According to PBE, Cs2RbCl3 [P-3m1] has an energy of mixing ΔE_mix (reference states: CsCl and RbCl, both in space group Pm-3m) of 6.085 meV atom⁻¹.